r2SCAN+rVV10 run on stepped Si(001)-(2×1) with rebonded SB steps, H-terminated except at the reaction site, reaction GeH2(g) → GeH2* (addition to dangling bonds; the Ge atom bridges the two sites) at two neighbouring rebonded atoms at a step's foot (bare Si and bare Si), surface supercell of 4.73 nm² finished: product Ge–Si distance for the shorter of the two bonds formed in the reaction = 2.46 angstrom, larger of the two new germanium–silicon bond lengths in the product structure = 2.47 angstrom